formula  case  theory  remark  result
HCl on clean RuAl(110)  associative (non-dissociative) adsorption at 1.00 nm⁻²  rev-vdW-DF2  at best metastable, as a reacted form is lower in r2SCAN+rVV10  shortest bond from adsorbate Cl to surface Ru 2.57 Å
SiCl2* on Ru(0001)  -  rev-vdW-DF2  -  shortest Cl–Ru bond length between adsorbate and surface 2.50 Å; shortest Si–Ru bond length between adsorbate and surface 2.35 Å; maximum Cl–Si bond distance in the adsorbate 2.24 Å